Calculated properties

According to r2SCAN, Ga4SnO8 (C2/m) has a particle elongation (Gibbs–Wulff construction) of 1.26, an equilibrium morphology flatness of 1.33, an area fraction of the dominant facet family in the Wulff shape of 42 %, a ⟨γ⟩_Wulff of 1.15 J m⁻², an E_form (5 nm NP) of -1.912 eV/atom and a Wadell sphericity of the Wulff polyhedron of 0.863.

At the r2SCAN level, L12 Ni3Ge (Pm-3m) shows a particle elongation (Gibbs–Wulff construction) of 1, an equilibrium morphology flatness of 1, a ⟨γ⟩_Wulff of 1.937 J m⁻², an E_form (5 nm NP) of -0.072 eV/atom and a Wadell sphericity of the Wulff polyhedron of 0.93.

At the r2SCAN+D4 level, Bi3S4 (R-3m) shows a particle elongation (Gibbs–Wulff construction) of 1, an equilibrium morphology flatness of 2.24, an area fraction of the dominant facet family in the Wulff shape of 45 %, a ⟨γ⟩_Wulff of 0.21 J m⁻², an E_form (5 nm NP) of -0.266 eV/atom and a Wadell sphericity of the Wulff polyhedron of 0.83.

At the r2SCAN level, Dy2SnSe (I4_1/amd) shows a particle elongation (Gibbs–Wulff construction) of 1.01, an equilibrium morphology flatness of 1, a ⟨γ⟩_Wulff of 0.66 J m⁻², an E_form (5 nm NP) of -1.308 eV/atom, a Wadell sphericity of the Wulff polyhedron of 0.81 and an area fraction of {001} facets in the Wulff shape of 33.1 %.

According to r2SCAN, CaSi4O9 (P-6c2) (remark: with most of the surface rearranged) has a particle elongation (Gibbs–Wulff construction) of 1.

At the r2SCAN+rVV10 level, BaGa3Sn (I4mm) shows a particle elongation (Gibbs–Wulff construction) of 1.01, an equilibrium morphology flatness of 1, an area fraction of the dominant facet family in the Wulff shape of 35 %, a ⟨γ⟩_Wulff of 0.76 J m⁻², an E_form (5 nm NP) of -0.344 eV/atom and a Wadell sphericity of the Wulff polyhedron of 0.94.

According to r2SCAN, HfTi3C2 (P-3m1) has a particle elongation (Gibbs–Wulff construction) of 1, an equilibrium morphology flatness of 1.28, an area fraction of the dominant facet family in the Wulff shape of 42 %, a ⟨γ⟩_Wulff of 2.117 J m⁻², an E_form (5 nm NP) of -0.446 eV/atom and a Wadell sphericity of the Wulff polyhedron of 0.90.

According to r2SCAN, Sc2CoIr5B2 (P4/mbm) has a particle elongation (Gibbs–Wulff construction) of 1, an equilibrium morphology flatness of 1.11, a ⟨γ⟩_Wulff of 2.399 J m⁻², an E_form (5 nm NP) of -0.500 eV/atom and a Wadell sphericity of the Wulff polyhedron of 0.95.

According to r2SCAN+rVV10, Zr6CO2 (P-31m) has a particle elongation (Gibbs–Wulff construction) of 1.02, an equilibrium morphology flatness of 1, an area fraction of the dominant facet family in the Wulff shape of 27 %, a ⟨γ⟩_Wulff of 1.95 J m⁻², an E_form (5 nm NP) of -1.308 eV/atom and a Wadell sphericity of the Wulff polyhedron of 0.96.

According to r2SCAN, Zr10Al6O (P-31m) has a particle elongation (Gibbs–Wulff construction) of 1, an equilibrium morphology flatness of 1.07, an area fraction of the dominant facet family in the Wulff shape of 17.3 %, a ⟨γ⟩_Wulff of 1.75 J m⁻², an E_form (5 nm NP) of -0.471 eV/atom and a Wadell sphericity of the Wulff polyhedron of 0.98.

According to r2SCAN+rVV10, ZnIn2SnP4 (I-42m) has a particle elongation (Gibbs–Wulff construction) of 1.04, an equilibrium morphology flatness of 1, an area fraction of the dominant facet family in the Wulff shape of 44 %, a ⟨γ⟩_Wulff of 0.93 J m⁻², an E_form (5 nm NP) of -0.123 eV/atom and a Wadell sphericity of the Wulff polyhedron of 0.946.

At the r2SCAN level, Hg2Cd (I4/mmm) shows a particle elongation (Gibbs–Wulff construction) of 1.28, an equilibrium morphology flatness of 1, an area fraction of the dominant facet family in the Wulff shape of 54 %, a ⟨γ⟩_Wulff of 0.34 J m⁻², an E_form (5 nm NP) of 0.074 eV/atom and a Wadell sphericity of the Wulff polyhedron of 0.91.

At the r2SCAN+rVV10 level, Ni2SbTe2 (P6_3/mmc) shows a particle elongation (Gibbs–Wulff construction) of 1, an equilibrium morphology flatness of 3.222, an area fraction of the dominant facet family in the Wulff shape of 61 %, a ⟨γ⟩_Wulff of 0.49 J m⁻², an E_form (5 nm NP) of -0.180 eV/atom and a Wadell sphericity of the Wulff polyhedron of 0.74.

At the r2SCAN level, YCoC2 (Amm2) shows a particle elongation (Gibbs–Wulff construction) of 1.08, an equilibrium morphology flatness of 1.22, a ⟨γ⟩_Wulff of 1.713 J m⁻², an E_form (5 nm NP) of -0.210 eV/atom and a Wadell sphericity of the Wulff polyhedron of 0.89.

At the r2SCAN level, Sr3Ru2O7 (I4/mmm) shows a particle elongation (Gibbs–Wulff construction) of 1, an equilibrium morphology flatness of 1.36, an area fraction of the dominant facet family in the Wulff shape of 39.6 %, a ⟨γ⟩_Wulff of 0.98 J m⁻², an E_form (5 nm NP) of -2.117 eV/atom and a Wadell sphericity of the Wulff polyhedron of 0.88.

According to r2SCAN, TiVN (P4/nmm) has a particle elongation (Gibbs–Wulff construction) of 1, an equilibrium morphology flatness of 1.19, an area fraction of the dominant facet family in the Wulff shape of 46 %, a ⟨γ⟩_Wulff of 2.167 J m⁻², an E_form (5 nm NP) of -1.137 eV/atom and a Wadell sphericity of the Wulff polyhedron of 0.84.

At the r2SCAN level, Y4HfN5 (I4) shows a particle elongation (Gibbs–Wulff construction) of 1, an equilibrium morphology flatness of 1.04, a ⟨γ⟩_Wulff of 1.212 J m⁻², an E_form (5 nm NP) of -1.811 eV/atom and a Wadell sphericity of the Wulff polyhedron of 0.81.

According to r2SCAN, SnNbS2 (P63/mmc) (remark: with most of the surface rearranged) has a particle elongation (Gibbs–Wulff construction) of 1, an equilibrium morphology flatness of 1.84, an area fraction of the dominant facet family in the Wulff shape of 57 %, a ⟨γ⟩_Wulff of 0.67 J m⁻², an E_form (5 nm NP) of -0.864 eV/atom and a Wadell sphericity of the Wulff polyhedron of 0.87.

According to r2SCAN, Ta2NbS6 (C2/m) has a particle elongation (Gibbs–Wulff construction) of 1.01 and an area fraction of the dominant facet family in the Wulff shape of 79 %.

At the r2SCAN level, Zr5CuSb3 (P6_3/mcm) shows a particle elongation (Gibbs–Wulff construction) of 1.14, an equilibrium morphology flatness of 1, an area fraction of the dominant facet family in the Wulff shape of 56 %, a ⟨γ⟩_Wulff of 1.34 J m⁻², an E_form (5 nm NP) of -0.551 eV/atom and a Wadell sphericity of the Wulff polyhedron of 0.93.

According to r2SCAN, high-temperature clinoenstatite (magnesium metasilicate) (C2/c) has a particle elongation (Gibbs–Wulff construction) of 1.34, an equilibrium morphology flatness of 1.14, an area fraction of the dominant facet family in the Wulff shape of 56 %, a ⟨γ⟩_Wulff of 1.27 J m⁻², an E_form (5 nm NP) of -2.953 eV/atom and a Wadell sphericity of the Wulff polyhedron of 0.887.

At the r2SCAN+rVV10 level, Y4BiTe3 (I4/mmm) shows a particle elongation (Gibbs–Wulff construction) of 1, an equilibrium morphology flatness of 1.11, an area fraction of the dominant facet family in the Wulff shape of 64 %, a ⟨γ⟩_Wulff of 0.595 J m⁻² and an E_form (5 nm NP) of -1.295 eV/atom.

According to r2SCAN, huntite-type YbAB has a particle elongation (Gibbs–Wulff construction) of 1, an equilibrium morphology flatness of 1.58, a ⟨γ⟩_Wulff of 1.014 J m⁻² and an E_form (5 nm NP) of -2.929 eV/atom.

According to r2SCAN+rVV10, MgHg3Se4 (P-43m) has a particle elongation (Gibbs–Wulff construction) of 1, an equilibrium morphology flatness of 1, an area fraction of the dominant facet family in the Wulff shape of 100 %, a ⟨γ⟩_Wulff of 0.27 J m⁻² and an E_form (5 nm NP) of -0.452 eV/atom.